Calculated properties

Formula & Symmetry & Case & Method & Remark & Isotropic ²⁹Si hyperfine coupling a [MHz] & Axial ²⁹Si hyperfine coupling b (A∥ = a + 2b) [MHz] \\
\hline
diamond cubic Si & Fd-3m & Au on Si's site next to Se on Si's site, charge 0, spin 1/2, about Cs symmetry, nucleus: Si with 3 Si at 2.32 to 2.33 Å and 1 Au at 2.35 Å, 2.35 Å from the atom with the most spin & HSE06 & sensitive to the k-mesh; the isotropic part lacks core polarization & 23.0 & 0.65 \\
beta-Si$_{3}$N$_{4}$ & - & Mg$_{Si}$-P$_{Si}$ complex, charge +1, spin 1, about C1 symmetry, nucleus: Si with 4 N at 1.71 to 1.74 Å, 4.57 Å from the atom with the most spin & r2SCAN on HSE06 geometries & the isotropic part lacks core polarization & 9.77 & 0.15 \\
4H-SiC & P6$_{3}$mc, no. 186 & Al$_{Si}$-B$_{C}$ complex, 4H polytype, charge +1, spin 1/2, on the hexagonal site of Si and the quasi-cubic site of C, about Cs symmetry, nucleus: Si with 3 C at 1.86 to 1.90 Å and 1 B at 1.96 Å, 1.96 Å from the atom with the most spin, mean of 2 alike & r2SCAN on HSE06 geometries & this charge is never the stable one; probably depends on the cell's size; a mean over unlike nuclei or directions; the isotropic part lacks core polarization & 5.60 & -5.88 \\
zinc-blende SiGe & F-43m & Se on Si's site, an ordered alloy, charge +1, spin 1/2, about Td symmetry, nucleus: Si with 4 Ge at 2.38 to 2.40 Å, 2.38 Å from the atom with the most spin, mean of 12 alike & HSE06 & the isotropic part lacks core polarization & 4.94 & 0.17 \\
zircon (ZrSiO$_{4}$) & - & Al$_{Si}$-N$_{O}$ complex, charge +3, spin 1/2, about C1 symmetry, nucleus: Si with 4 O at 1.62 to 1.64 Å, 3.04 Å from the atom with the most spin & DD-PBE0 on HSE06 geometries & the isotropic part lacks core polarization & 0.02 & -0.47 \\
sinoite (Si$_{2}$N$_{2}$O) & - & C$_{N}$-C$_{N}$ complex, charge 0, spin 1, about C1 symmetry, nucleus: Si with 1 O at 1.63 Å, 2 N at 1.72 to 1.73 Å and 1 C at 1.81 Å, 1.81 Å from the atom with the most spin & r2SCAN on HSE06 geometries & the isotropic part lacks core polarization & 17.5 & 0.65 \\
HfSiO$_{4}$ & I4$_{1}$/amd, no. 141 & Si$_{Hf}$-Si$_{Hf}$ complex, charge +2, spin 1, about C1 symmetry, nucleus: Si with 4 O at 1.60 to 1.68 Å, part of the defect, 3.99 Å from the atom with the most spin & DD-PBE0 on HSE06 geometries & the isotropic part lacks core polarization & 0.10 & -0.18 \\
quartz (SiO$_{2}$) & P3$_{2}$21, no. 154 & Mg$_{Si}$-Li$_{i}$ complex, charge +1, spin 1, about C2 symmetry, nucleus: Si with 4 O at 1.60 to 1.63 Å, 3.69 Å from the atom with the most spin, mean of 2 alike & HSE06 & the ground state is unsure; the isotropic part lacks core polarization & 1.57 & -0.20 \\